Calculated properties

Zr4PtGa (P4/mcc, No. 124) / r2SCAN / formation energy -0.66 eV/atom
Sc2TlP (R-3m, No. 166) / HSE06 / formation energy -1.02 eV/atom
Cu4Al4MoO4(SO4)7 (Cm, No. 8) / r²SCANh / formation energy -1.77 eV/atom
SrBiFeTiO6 (P21, No. 4) / r²SCAN+U / formation energy -2.46 eV/atom